{"compound": "orthorhombic AsNO", "space_group": "#24", "system": "cell parameters taken from PNO", "method": "PBEsol", "calculated Eg [eV]": 2.3}
{"compound": "tetragonal Rb2AlH5", "space_group": "#123", "method": "HLE16", "calculated Eg [eV]": 3.6}
{"compound": "rhombohedral BaSr2La4O9", "space_group": "#146", "method": "HSE06", "calculated Eg [eV]": 4.6}
{"compound": "tetragonal PtZnGe4N4", "space_group": "#132", "method": "MGGAC", "calculated Eg [eV]": 2.0}
{"compound": "trigonal BeHg2ZnS4", "space_group": "#156", "method": "MS-PBEl", "calculated Eg [eV]": 0.6}
{"compound": "monoclinic AsFCl2", "space_group": "#8", "system": "P = 3 GPa", "method": "r2SCAN+D3(BJ)", "calculated Eg [eV]": 3.5}
{"compound": "C49 TiSi2", "system": "+2% biaxial strain parallel to (100)", "method": "HISS", "calculated Eg [eV]": 0.0, "measured": "unstrained TiSi2 (C49, Cmcm): band gap = 0 eV (metallic, no gap)"}
{"compound": "tetragonal Na2SCl4IBr", "space_group": "#79", "method": "r²SCAN", "calculated Eg [eV]": 2.1}